| formula | space group | system | functional | remark | result | experiment |
|---|---|---|---|---|---|---|
| trigonal ordered AlSe0.75S0.25 | #156 | under biaxial strain of +3% in the (0001) plane, other dimensions fixed | PBE+D3(BJ) | - | directionally averaged hole effective mass (harmonic mean) 0.481 m₀; energy difference ΔE with respect to the unstrained lattice 15.18 meV atom⁻¹; average in-plane stress (σxx + σyy)/2 (tensile > 0) 3.281 GPa | - |
| monoclinic Al3O6Y | #12 | -3.6% biaxial strain parallel to (001) | DFT-PBE | - | directionally averaged hole effective mass (harmonic mean) 1.186 m₀; energy difference ΔE with respect to the unstrained lattice 33.19 meV atom⁻¹; average in-plane stress (σxx + σyy)/2 (tensile > 0) -12.87 GPa | - |
| monoclinic ordered In0.25Ga0.25Al0.5P | #6 | - | GLLB-SC | - | directionally averaged hole effective mass (harmonic mean) 0.444 m₀ | - |
| Al3AsSb2 | Imm2 | - | DFT-PBE | - | directionally averaged hole effective mass (harmonic mean) 0.180 m₀; Hill shear modulus 31.80 GPa; polycrystalline Young's modulus (Hill) 79.83 GPa | - |
| monoclinic ordered In0.8Al0.2P0.8As0.2 | #8 | - | PBEsol+D3 | - | directionally averaged hole effective mass (harmonic mean) 0.166 m₀ | - |
| rhombohedral IInLiP | #160 | at 1 gigapascals | PBE+D3(BJ) | doubtful | directionally averaged hole effective mass (harmonic mean) 0.398 m₀ | - |
| tetragonal Al2LuO6Y | #123 | - | DFT-PBE | - | directionally averaged hole effective mass (harmonic mean) 0.756 m₀ | - |
| trigonal MgO6Zn5 | #156 | +1% biaxial strain parallel to (0001) | PBE+D3 | doubtful: the differences between the cells may be largely numerical noise or rounding | directionally averaged hole effective mass (harmonic mean) 0.665 m₀ | - |
| orthorhombic H2O4Se | #19 | - | r2SCAN+D3(BJ) | doubtful | directionally averaged hole effective mass (harmonic mean) 4.683 m₀ | - |
| zinc-blende CdTe | #216 | - | MS2 | - | directionally averaged hole effective mass (harmonic mean) 0.190 m₀ | hole mass = 0.63 m_e |
| monoclinic Cd2N4WZn | #7 | - | DFT-r2SCAN | - | directionally averaged hole effective mass (harmonic mean) 1.287 m₀ | - |
| triclinic BiLiO12V4 | #2 | - | DFT-PBEsol | - | directionally averaged hole effective mass (harmonic mean) 1.002 m₀ | - |
| monoclinic SSeSn | #9 | +1.6% [010] uniaxial strain, lateral dimensions fixed | DFT-r2SCAN | doubtful | directionally averaged hole effective mass (harmonic mean) 1.052 m₀ | - |
| monoclinic InN5Sc3Y | #8 | +1% biaxial strain parallel to (010) | DFT-PBEsol | - | directionally averaged hole effective mass (harmonic mean) 0.534 m₀; energy difference ΔE with respect to the unstrained lattice 2.934 meV atom⁻¹; average in-plane stress (σxx + σyy)/2 (tensile > 0) 4.035 GPa | - |
| monoclinic ordered Sn0.25Ge0.5Si0.25O2 | #6 | -4.5% [010] uniaxial strain, lateral dimensions fixed | DFT-PBEsol | - | directionally averaged hole effective mass (harmonic mean) 1.332 m₀; axial stress under uniaxial loading (tensile positive) -26.28 GPa | - |
| alpha-B | #166 | +3.6% [1-100]/[0001] shear strain | DFT-PBE | - | directionally averaged hole effective mass (harmonic mean) 0.281 m₀ | unstrained B (β-rhombohedral, R-3m): hole mass = 1.8 m_e |
| orthorhombic ordered W0.25Mo0.75S2 | #25 | - | GFN1-xTB (tight binding) | doubtful: it relaxed to a cell whose proportions differ from the given one's by over 8% | directionally averaged hole effective mass (harmonic mean) 0.942 m₀; Hill shear modulus 27.94 GPa; polycrystalline Young's modulus (Hill) 71.86 GPa; Poisson's ratio (Hill) 0.286 | - |
| rhombohedral PtS8Zr3 | #166 | - | GLLB-SC | - | directionally averaged hole effective mass (harmonic mean) 0.712 m₀ | - |
| WO3 | Pm-3m | - | DFT-r2SCAN | doubtful | directionally averaged hole effective mass (harmonic mean) 1.654 m₀ | - |
| anti-CdCl2-type Cs2O | - | -1.5% biaxial strain parallel to (0001) | DFT-PBEsol | - | directionally averaged hole effective mass (harmonic mean) 2.274 m₀; energy difference ΔE with respect to the unstrained lattice 1.542 meV atom⁻¹; average in-plane stress (σxx + σyy)/2 (tensile > 0) -0.453 GPa | - |
| Zn5SSe4 | R3m | +0.5% biaxial strain in the (0001) plane | WC | - | directionally averaged hole effective mass (harmonic mean) 0.265 m₀; energy difference ΔE with respect to the unstrained lattice 0.411 meV atom⁻¹; average in-plane stress (σxx + σyy)/2 (tensile > 0) 0.644 GPa | - |
| scheelite O4SrW | - | under uniaxial strain of +1.2% in the [001] direction | optB88-vdW | - | directionally averaged hole effective mass (harmonic mean) 2.440 m₀ | - |
| rhombohedral AlInO3 | #167 | - | DFT-r2SCAN | - | directionally averaged hole effective mass (harmonic mean) 4.516 m₀ | - |
| cubic Na2O | #224 | fixed Ag2O cell | DFT-r2SCAN | doubtful | directionally averaged hole effective mass (harmonic mean) 1.039 m₀ | - |